| formula | system | theory | remark | result |
|---|---|---|---|---|
| NH2 adsorbed on Mo(321) | supercell area of 1.11 nm² | RPBE//rev-vdW-DF2 | - | E_form per adsorbate (mean, 0.9 nm⁻², reference states NH3(g), H2(g)) -1.31 eV; E_form per adsorbate (mean, 3.6 nm⁻², reference states NH3(g), H2(g)) -1.22 eV; E_form per adsorbate (mean, 5.4 nm⁻², reference states NH3(g), H2(g)) -1.05 eV; E_form per adsorbate (mean, 7.2 nm⁻², reference states NH3(g), H2(g)) -0.91 eV; E_form per adsorbate (mean, 9.0 nm⁻², reference states NH3(g), H2(g)) -0.74 eV; E_form per adsorbate (mean, 10.8 nm⁻², reference states NH3(g), H2(g)) -0.53 eV |
| an adlayer of OH on Ni/Si-terminated NiSi(010) (axes b < a < c) | 1.16 nm² cell | RPBE//rev-vdW-DF2 | not checked against measurements; lies above a mixture of thinner and denser layers in rev-vdW-DF2 | E_form per adsorbate (mean, 3.5 nm⁻², reference states H2O(g), H2(g)) -0.93 eV; E_form per adsorbate (mean, 5.2 nm⁻², reference states H2O(g), H2(g)) -0.94 eV |